First-principles data

InGaZnO₄ in a low-density amorphous state at 5.53 g/cm³, Zn atom (neighbours O at 1.90 and 1.96 Å; H at 1.55 Å; nearest metal Zn at 2.98 Å; 1.55 Å from the defect) at an O vacancy holding two H (charge 0; as two H on metals; the missing O was bonded to 3 In and 1 Ga; nearest metals Ga at 1.9 Å, In at 2.3 Å, In at 2.4 Å, In at 2.8 Å and In at 3.6 Å)
functional: r2SCAN
remark: not checked against measurements; a learned potential made the glass; includes a lasting rearrangement of the glass; with the core hole its sign may differ
initial-state Zn 1s binding-energy shift (relative to its element's mean in the defect-free film): 0.90 eV
initial-state Zn 1s binding-energy shift (relative to the same atom without the defect): 0.25 eV